Calculations on an In atom (bonded to 5 O and 1 H; to 6 O without the defect; 2.36 Å from the defect) at an O vacancy holding one H (charge -1; as H on metal; the missing O was bonded to 2 In and 1 Ga; nearest metals Ga at 1.6 Å, In at 2.4 Å, In at 2.5 Å, Ga at 3.2 Å and Ga at 3.4 Å) in amorphous InGaO_x (In/Ga = 1/2) with DFT (r2SCAN) (remark: not checked against measurements; a learned potential made the glass; metals trap two of the electrons, and in HSE06 such forms are almost never as stable as charge +1; includes a lasting rearrangement of the glass; without the cell's charged background, about 0.2 eV higher per unit of positive charge; with the core hole its sign may differ) yield an initial-state In 1s binding-energy shift (relative to its element's mean in the defect-free film) of 0.30 eV and an initial-state In 1s binding-energy shift (relative to the same atom without the defect) of 0.48 eV.
With ωB97M-V/C-PCM//B3LYP-D4, we obtain for hydrolysis of SiH(OH)₂–GeH₃ (a cluster mimicking SiGe) at the Si–Ge bond promoted by NH₃(aq) (3 further explicit waters, etchant at 1 mol/L, associative path) (remark: this method missed its lab check; ωB97M-V's barriers for Ge and SiGe are far above those from measured etch rates) a Gibbs energy barrier at 25 °C (largest rise from the reactants or any minimum reached first) of 52.4 kJ/mol and a log10 of the Eyring rate per bond in s⁻¹ (25 °C, 1 mol/L of etchant) of 3.6.
Calculations on aqueous H₂O₂ oxidation of the Si-C bond in a Si(OH)₂F-CH₃ cluster representing low-k SiCOH (3 further explicit waters, etchant at 1 mol/L, multistep oxidation) with ωB97M-V/SMD//B3LYP-D4 (remark: this method missed its lab check; the change with temperature is unreliable; probably too high, as this functional overestimates saddles with a long O-O bond) yield a Gibbs energy barrier at 80 °C (largest rise from the reactants or any minimum reached first) of 169.4 kJ/mol and a log10 of the Eyring rate per bond in s⁻¹ (80 °C, 1 mol/L of etchant) of -12.2.
With hybrid DFT (HSE06), we obtain for the S(O)–V(O) center in quartz (silicon(IV) oxide) (P3₂21, #154) (charge -1, spin 1/2, about C1 symmetry, nucleus: Si with 4 O at 1.58 to 1.62 Å, 5.18 Å from the atom with the most spin) (remark: a lower, rearranged state exists) a net spin on the atom (in its Voronoi cell) of 0.007 electrons, a net s spin on the atom (in its PAW sphere) of 0.002 electrons, a net p spin on the atom (in its PAW sphere) of 0.003 electrons and a net d spin on the atom (in its PAW sphere) of 0.001 electrons.
With DFT (r2SCAN), we obtain for an O atom (bonded to 4 In; 2.90 Å from the defect) at an O vacancy (charge 0; the missing O was bonded to 2 In and 1 Ga; nearest metals Ga at 1.5 Å, In at 1.6 Å, In at 2.3 Å, In at 3.2 Å and In at 3.5 Å) in amorphous In-Ga-Zn oxide (In:Ga:Zn = 10:1:1) (remark: not checked against measurements; a learned potential made the glass; with the core hole its sign may differ) an initial-state O 1s binding-energy shift (relative to its element's mean in the defect-free film) of 0.15 eV and an initial-state O 1s binding-energy shift (relative to the same atom without the defect) of -0.11 eV.
Calculations on an O atom (bonded to 1 Ga and 3 Zn; 3.61 Å from the defect) at an O vacancy (charge 0; the missing O was bonded to 1 Ga and 2 Zn; nearest metals Zn at 1.4 Å, Ga at 1.7 Å, Zn at 1.9 Å, Ga at 3.1 Å and Ga at 3.4 Å) in amorphous GaZnO_x (Ga/Zn = 1/1) with DFT (r2SCAN) (remark: not checked against measurements; a learned potential made the glass; with the core hole its sign may differ) yield an initial-state O 1s binding-energy shift (relative to its element's mean in the defect-free film) of 0.00 eV and an initial-state O 1s binding-energy shift (relative to the same atom without the defect) of 0.05 eV.
Calculations on the reaction O-H* + Ti(NMe2)4 → O-Ti(NMe2)3* + HNMe2 (first ligand exchange) on hydroxylated rutile SnO₂(110) with 4.7 terminal and 4.7 bridging OH groups per nm² (1.29 nm² cell) with HSE06-D3(BJ)//r2SCAN+rVV10 (remark: not checked against measurements; sensitive to the slab's thickness) yield a reaction energy (from the separated reactants to the separated products) of -1.08 eV, a reaction energy (from the separated reactants to the adsorbed products, before desorption) of -1.72 eV and a desorption energy of the gaseous product of 0.64 eV.
Calculations on the elementary step Al(CH₃)₂Cl* → Al(CH₃)₂* + Cl* on IrAl(110) (Al/Ir termination) precovered with 7.8 Cl nm⁻² (1.02 nm² cell) with rev-vdW-DF2 (remark: this method missed its lab check on clean surfaces' barriers; the layer rearranges into a higher form than its reference, and a lower one may exist; no saddle was found on the path; the clean surface's value is doubtful) yield an energy of the proposed path's top less that on the clean surface, both relative to the gas of 3.37 eV.
With r2SCAN+rVV10, we obtain for Ta(NtBu)(NEt2)3 adsorbed on bare TiN(111), ending in Ti (coverage 0.68 per nm², intact) (remark: the slab's magnetism is unchecked; the slab's magnetism is probably much exaggerated; at best metastable, as a reacted form is lower in r2SCAN+rVV10) a net Bader charge on the adsorbate of -2.37 e, a work function change on adsorption of -1.88 eV and a magnitude of the adsorbate's Hirshfeld spin moment of 0.98 μB.
Calculations on a Ga atom (with a share of the trapped electrons; neighbours O at 1.86, 1.89 and 1.90 Å; nearest metal Ga at 2.35 Å; 1.77 Å from the defect) at an O vacancy holding one H (charge -1; as H on metal; the missing O was bonded to 3 Ga; nearest metals Ga at 1.8 Å, Ga at 1.8 Å, Ga at 1.9 Å, Zn at 3.6 Å and Ga at 3.6 Å) in amorphous Ga-Zn oxide (Ga:Zn = 5:1) with HSE06 on r2SCAN geometries (remark: such values missed their lab check; a learned potential made the glass; metals trap two of the electrons; the sign means little, as η is near 1) yield a quadrupole coupling C_Q of ⁷¹Ga of -26.0 MHz and a field-gradient asymmetry η of 0.92.
With a mean-field microkinetic model on rev-vdW-DF2 (worse than guessing on published processes), we obtain for thermal ALD of ScSi on Sc/Si-terminated ScSi(010) (axes c < a < b) from Sc(N(CH3)2)3, then Si2Cl6, then H2 (doses: 10 Pa for 2 s then 100 Pa for 10 s then 100 Pa for 10 s, with 5 s purges) (remark: this model missed its lab check; the model has no silicide that is richer in Si; growth from the precursor alone may be false; the model has no sink for the precursor's carbon, so any that stays limits growth; some by-products' volatility is assumed; by-products leave only because the model's crowding weakens their binding; self-limited growth, with solid C favoured) a net Sc growth per cycle (400 °C) of 0.64 atoms/nm².
With r2SCAN ΔSCF, we obtain for an O atom (neighbours Zn at 1.85 Å (which has 4 O), Zn at 1.94 Å (5 O), In at 2.16 Å (4 O); 3.3 Å from the defect) at an O vacancy holding one H (charge -1; as H on metal; the missing O was bonded to 3 In; nearest metals In at 2.1 Å, In at 2.6 Å, In at 2.6 Å, Ga at 2.6 Å and Ga at 3.1 Å) in amorphous 2:1:3 indium-gallium-zinc oxide (remark: not checked against measurements; a learned potential made the glass; the structure isn't a minimum in HSE06; it may ionize in a larger cell; metals trap two of the electrons, and in HSE06 such forms are almost never as stable as charge +1; without the cell's charged background, about 0.2 eV higher per unit of positive charge) a core-level O 1s binding-energy shift (relative to its element's mean in the defect-free film) of -0.86 eV.
Calculations on cyclo[CCCHCHCH] on D0₂₃ ZrAl₃(110) with Al termination with rev-vdW-DF2 (remark: this method missed its lab check) yield a formation energy (against CH4(g) and H2(g)) of 5.69 eV.
Calculations on TaC (Fm-3m) (in shear on (001) along [110], other stresses relaxed) with DFT (r2SCAN) (remark: past the first instability in r2SCAN) yield a true shear stress (at 21% shear strain) of 34.9 GPa, a true shear stress (at 24.5% shear strain) of 37.0 GPa, a true shear stress (at 25.7% shear strain) of 37.1 GPa, a true shear stress (at 28% shear strain) of 36.6 GPa and a true shear stress (at 31.5% shear strain) of 33.7 GPa.
Calculations on an O atom (bonded to 2 Ga and 1 Zn; 3.51 Å from the defect) at an O vacancy (charge 0; the missing O was bonded to 2 Ga and 1 Zn; nearest metals Ga at 1.5 Å, Zn at 1.8 Å, In at 2.5 Å, Ga at 3.0 Å and Zn at 3.2 Å) in amorphous In-Ga-Zn oxide (In:Ga:Zn = 2:3:1) with HSE06 on r2SCAN geometries (remark: such values missed their lab check; a learned potential made the glass) yield a quadrupole coupling C_Q of ¹⁷O of 6.22 MHz.
Calculations on C on Si's site next to C on Si's site in 4H-SiC (P63mc) (4H polytype, charge +1, spin 1/2, on the quasi-cubic site of Si and the quasi-cubic site of Si, about C1 symmetry, nucleus: C with 4 C at 1.56 to 1.67 Å, part of the defect, 1.56 Å from the atom with the most spin) with PBEsol on HSE06 geometries yield an isotropic ¹³C hyperfine coupling a of -17.7 MHz, an axial ¹³C hyperfine coupling b (A∥ = a + 2b) of 0.87 MHz and a net spin on the atom (in its Voronoi cell) of 0.001 electrons.